Simulation summary

We ran r2SCAN on the (10-11) surface plane of Au2Sr3 (space group #148) (Au termination above Sr) and found that its work function is 2.71 eV.
When the (0 0 1) surface plane of Ga4Pt2ScY (space group #38) (Y termination above 2 Ga) is calculated with r2SCAN, the work function is 3.22 eV.
We ran r2SCAN on the (10-11) surface plane of BaGa2H2 (space group #164) (Ga termination above Ba) and found that its work function is 2.95 eV.
Experimentally, MoN (phase not stated) has a work function of 5.33 eV (capacitor top electrode material). When the (10-11) surface plane of molybdenum mononitride (MoN) (space group #194) (a half-occupied layer of Mo termination above Mo and N) is calculated with r2SCAN, the work function is 4.55 eV.
When the (11-20) surface plane of GaHfRh (space group #189) (2 Ga termination above 3 Rh) is calculated with r2SCAN, the work function is 4.37 eV.
When the (0001) surface plane of hexagonal GaMnPt (space group #194) (a half-occupied layer of Mn termination above PtGa) is calculated with r2SCAN, the work function is 3.76 eV.
When the (010) surface of Ti2MoC3 (space group Pnma) (ending in Ti2MoC3 over Ti2MoC3) is calculated with r2SCAN, the work function is 3.91 eV.
When the (10-10) surface plane of NiS6Ta3 (space group #182) (NiTa2S4 termination above Ta2S4) is calculated with r2SCAN, the work function is 4.55 eV.
We ran r2SCAN on the (0 1 1) surface plane of Ga6Hf3Mn2 (space group #59) (Ga termination above HfGa) and found that its work function is 4.48 eV.
We ran r2SCAN on the (1 1 0) surface plane of cubic Laves phase Rh2Y (a half-occupied layer of Rh termination above YRh) and found that its work function is 3.93 eV.
We ran r2SCAN on the (10-11) surface plane of CuPtSn2 (space group #164) (a half-occupied layer of Pt termination above Sn) and found that its work function is 4.60 eV.
When the (10-11) surface of Ag3F4 (space group P63/m) (ending in AgF2 over Ag) is calculated with r2SCAN, the work function is 6.36 eV.
We ran r2SCAN on the (10-11) surface plane of AlPt2Zr (space group #194) (Zr termination above Pt) and found that its work function is 3.59 eV.
Experimentally, Mg (P63/mmc) has a work function of 3.7 eV (photoelectric). We ran r2SCAN on the (1 0 0) surface plane of elemental magnesium (Mg) (space group #139) (a half-occupied layer of Mg termination above Mg) and found that its work function is 3.61 eV.
We ran r2SCAN on the (01-12) surface plane of CuSi64 (space group #166) (16 Si termination above 16 Si and Cu) and found that its work function is 4.85 eV.
When the (1 0 3) surface plane of Au2Si2Tb (space group #139) (Au termination above Si) is calculated with r2SCAN, the work function is 4.44 eV.